Computed values

HSE06 predicts that triclinic ZrCaGeO5 [P-1] has a high-frequency dielectric constant of 3.45, an index of refraction of 1.86, a Δn of 0.083, a sub-gap reflectivity R of 0.090 and an electronic polarisability of 11.4 Å³ per formula unit. r2SCAN gives orthorhombic LiP5 [Pna21] a high-frequency dielectric constant of 9.45, an ionic dielectric constant ε_ion of 4.64, an index of refraction of 3.07, a Δn of 0.205, a sub-gap reflectivity R of 0.259 and an electronic polarisability of 20.4 Å³ per formula unit. r2SCAN+U and HSE06 predicts that ZrVF6 [Fm-3m] has a high-frequency dielectric constant of 2.19, an ionic dielectric constant ε_ion of 2.35, an index of refraction of 1.48, a Δn of 0.000, a sub-gap reflectivity R of 0.038 and an electronic polarisability of 9.24 Å³ per formula unit. r2SCAN gives BaAl4S7 [Pmn21] a high-frequency dielectric constant of 4.55, an ionic dielectric constant ε_ion of 8.25, an index of refraction of 2.13, a Δn of 0.005, a sub-gap reflectivity R of 0.131 and an electronic polarisability of 35.7 Å³ per formula unit. r2SCAN gives monoclinic ThSe2O6 [P21/c] a high-frequency dielectric constant of 3.61, an ionic dielectric constant ε_ion of 7.40, an index of refraction of 1.90, a Δn of 0.092, a sub-gap reflectivity R of 0.096 and an electronic polarisability of 15.6 Å³ per formula unit. r2SCAN+U and HSE06 gives Sr2CoWO6 [P21/c] a high-frequency dielectric constant of 4.36, an ionic dielectric constant ε_ion of 16.2, an index of refraction of 2.09, a Δn of 0.004, a sub-gap reflectivity R of 0.124 and an electronic polarisability of 15.8 Å³ per formula unit. HSE06 predicts that orthorhombic BaKPSe4 [Pnma] has a high-frequency dielectric constant of 4.41, an index of refraction of 2.10, a Δn of 0.131, a sub-gap reflectivity R of 0.126 and an electronic polarisability of 27.5 Å³ per formula unit. HSE06 gives tetragonal Sn2Mg2BaO7 [I4/mmm] a high-frequency dielectric constant of 3.68, an index of refraction of 1.92, a Δn of 0.026, a sub-gap reflectivity R of 0.099 and an electronic polarisability of 16.7 Å³ per formula unit. r2SCAN and r2SCAN+rVV10 gives monoclinic SnBa5Te6 [C2/m] a high-frequency dielectric constant of 6.55, an ionic dielectric constant ε_ion of 22.0, an index of refraction of 2.56, a Δn of 0.008, a sub-gap reflectivity R of 0.192 and an electronic polarisability of 76.9 Å³ per formula unit. HSE06 gives orthorhombic CaNiVO9P2 [Pnma] a high-frequency dielectric constant of 3.20, an index of refraction of 1.79, a Δn of 0.026, a sub-gap reflectivity R of 0.080 and an electronic polarisability of 16.7 Å³ per formula unit. r2SCAN predicts that monoclinic Al4CdO7 [C2/c] has a high-frequency dielectric constant of 2.86, an ionic dielectric constant ε_ion of 6.63, an index of refraction of 1.69, a Δn of 0.041, a sub-gap reflectivity R of 0.066 and an electronic polarisability of 13.4 Å³ per formula unit. HSE06 predicts that orthorhombic Al2GeO4F2 [Pnma] has a high-frequency dielectric constant of 2.70, an index of refraction of 1.64, a Δn of 0.001, a sub-gap reflectivity R of 0.059 and an electronic polarisability of 7.87 Å³ per formula unit. r2SCAN+U and HSE06 predicts that Ba3FeO4 [R-3c] has a high-frequency dielectric constant of 3.93, an ionic dielectric constant ε_ion of 19.2, an index of refraction of 1.98, a Δn of 0.035, a sub-gap reflectivity R of 0.109 and an electronic polarisability of 17.8 Å³ per formula unit. HSE06 predicts that Y2MgRhO6 [P21/c] has a high-frequency dielectric constant of 5.00, an index of refraction of 2.24, a Δn of 0.104, a sub-gap reflectivity R of 0.146 and an electronic polarisability of 15.5 Å³ per formula unit. r2SCAN and r2SCAN+rVV10 predicts that La5GaTe8 [I-4] has a high-frequency dielectric constant of 11.4, an ionic dielectric constant ε_ion of 20.6, an index of refraction of 3.37, a Δn of 0.072, a sub-gap reflectivity R of 0.294 and an electronic polarisability of 83.5 Å³ per formula unit. r2SCAN predicts that tetragonal Nd4Na5Si4O16F [I-4] has a high-frequency dielectric constant of 3.00, an ionic dielectric constant ε_ion of 9.29, an index of refraction of 1.73, a Δn of 0.011, a sub-gap reflectivity R of 0.072 and an electronic polarisability of 37.2 Å³ per formula unit. r2SCAN predicts that orthorhombic GaLi3Cs2O4 [Ibam] has a high-frequency dielectric constant of 3.22, an ionic dielectric constant ε_ion of 8.57, an index of refraction of 1.79, a Δn of 0.032, a sub-gap reflectivity R of 0.081 and an electronic polarisability of 15.1 Å³ per formula unit. HSE06 gives monoclinic CaYO4 [Cm] a high-frequency dielectric constant of 3.20, an index of refraction of 1.79, a Δn of 0.179, a sub-gap reflectivity R of 0.080 and an electronic polarisability of 8.44 Å³ per formula unit. HSE06 predicts that tetragonal AlAgSe2 [P-4m2] has a high-frequency dielectric constant of 5.83, an index of refraction of 2.41, a Δn of 0.090, a sub-gap reflectivity R of 0.172 and an electronic polarisability of 14.3 Å³ per formula unit. In experiments on AlAgSe2 (chalcopyrite, I-42d), the refractive index is 2.47. r2SCAN+U and HSE06 predicts that Cr2Ca3Si3O12 garnet has a high-frequency dielectric constant of 3.38, an ionic dielectric constant ε_ion of 5.40, an index of refraction of 1.84, a Δn of 0.000, a sub-gap reflectivity R of 0.087 and an electronic polarisability of 22.9 Å³ per formula unit. When Cr2Ca3Si3O12 (Ia-3d) is measured, the refractive index is 1.87 (uvarovite, at 589 nm, cubic). r2SCAN predicts that monoclinic AgSO3 [P21/c] has a high-frequency dielectric constant of 2.92, an ionic dielectric constant ε_ion of 3.55, an index of refraction of 1.71, a Δn of 0.036, a sub-gap reflectivity R of 0.069 and an electronic polarisability of 7.09 Å³ per formula unit. HSE06 predicts that triclinic LaSeO3F [P-1] has a high-frequency dielectric constant of 2.68, an index of refraction of 1.64, a Δn of 0.195, a sub-gap reflectivity R of 0.058 and an electronic polarisability of 9.89 Å³ per formula unit. HSE06 gives monoclinic Sn2BaS3 [P21/m] a high-frequency dielectric constant of 7.71, an index of refraction of 2.78, a Δn of 0.060, a sub-gap reflectivity R of 0.221 and an electronic polarisability of 26.6 Å³ per formula unit. HSE06 predicts that orthorhombic K2S3O6 [Pnma] has a high-frequency dielectric constant of 2.37, an index of refraction of 1.54, a Δn of 0.104, a sub-gap reflectivity R of 0.045 and an electronic polarisability of 14.4 Å³ per formula unit. In experiments on it, the refractive index is 1.602 (K5_1 type, at 589 nm, greatest principal value).